amorphous In-Ga-Zn-O (In:Ga:Zn = 4:1:1), H atom (of a hydroxyl; nearest O at 1.015 and 1.57 Å; its O has Zn at 2.05 Å (which has 4 O), In at 2.16 Å (6 O), In at 2.16 Å (6 O)) at interstitial H (charge +1; as a hydroxyl; nearest metals Zn at 2.2 Å, Zn at 2.3 Å, In at 2.7 Å, In at 2.7 Å and In at 2.8 Å) by HSE06 on r2SCAN geometries (remark: such values missed their lab check, which had only other elements; a learned potential made the glass; includes a lasting rearrangement of the glass) -> ²H quadrupolar coupling constant (C_Q) 0.161 MHz, asymmetry parameter of the nuclear quadrupole interaction 0.05
EtSH adsorbed on bare θ-TaN(0001), ending in Ta, coverage 1.12 per nm², intact by r2SCAN+rVV10 (remark: the surface is metastable, as it has a lower form; at best metastable, as a reacted form is lower in r2SCAN+rVV10) -> surface deformation energy 0.06 eV, ΔE_def of the adsorbate 0.04 eV, interaction energy of the deformed adsorbate and surface -2.56 eV, non-local dispersion part of the adsorption energy -0.39 eV